Computed values

At the MACE-MPA-0 (machine-learned potential) level, Si7C [Cm, no. 8] shows a formation enthalpy of 0.19 eV per atom. At the PET-OMat-S (machine-learned potential) level, Al2NP [P3m1, no. 156] shows a formation enthalpy of -0.71 eV per atom. According to PBEsol, ordered GaP0.25Sb0.5As0.25 [Pm, no. 6] has a formation enthalpy of -0.20 eV per atom. According to PBE+U, Rb3NiF6 [P-1, no. 2] has a formation enthalpy of -2.64 eV per atom. At the SevenNet-l3i5 (machine-learned potential) level, MgCO3 [Pnma, no. 62] shows a formation enthalpy of -2.02 eV per atom. In experiments on MgCO3 (R-3c), the formation enthalpy is -1112.9 kJ/mol (298 K). According to PBEsol, TaNbCN [P3m1, no. 156] has a formation enthalpy of -0.69 eV per atom. At the PW91 level, ordered Ga0.5Al0.5N [P2/m, no. 10] (remark: doubtful: it includes the strain energy of another functional's geometry) shows a formation enthalpy of -0.78 eV per atom. At the r2SCAN level, Y3Sc2InP6 [P3m1, no. 156] (remark: doubtful: two programs disagree under PBEsol) shows a formation enthalpy of -1.48 eV per atom. At the PBEsol level, GeBiSbTe4 [I-4m2] shows a formation enthalpy of -0.03 eV per atom. At the vdW-DF-cx level, TaTiSe4 [P-6m2, no. 187] shows a formation enthalpy of -0.93 eV per atom. According to MACE-MPA-0 (machine-learned potential), ordered Na0.75Li0.25Cl [P-43m, no. 215] has a formation enthalpy of -1.86 eV per atom. At the PBEsol level, TaAl [Cmmm, no. 65] shows a formation enthalpy of -0.20 eV per atom. In experiments on TaAl (phase not stated), the formation enthalpy is -19.2 kcal/mol (298 K). According to LDA, ordered Ge0.75Si0.25 [P-4m2, no. 115] has a formation enthalpy of 0.01 eV per atom. According to PBE, L12 PtFe3 [Pm-3m] has a formation enthalpy of -0.07 eV per atom. At the PBEsol level, PtPdSi [F-43m] shows a formation enthalpy of -0.66 eV per atom. According to PBEsol, Co2Ni3Si10 [Immm, no. 71] has a formation enthalpy of -0.54 eV per atom.